| crystal | system | theory | remark | log10(k/s⁻¹) from the adsorbed state at 250 °C |
|---|---|---|---|---|
| amorphous HfO2 with 6.7×10¹⁴ OH/cm² | reaction [C2H5O]* + Hf(MeCp)2Me(OMe) → Me* + [C2H5O]Hf(MeCp)2(OMe) (Hf(MeCp)2Me(OMe) = methoxo(methyl)bis(methylcyclopentadienyl)hafnium) at a full inhibitor layer of ethanol (bound by EtOH + OH* → C2H5O* + H2O; 5.9 per nm²), less one molecule per cell,, 1.19 nm² periodic slab, gas held at 10 Pa | transition-state theory on rev-vdW-DF2//r2SCAN+rVV10 | not checked against measurements; from a constrained structure, not a true saddle; one patch of a glass that a learned potential made; with estimated vibrations | -18.1 |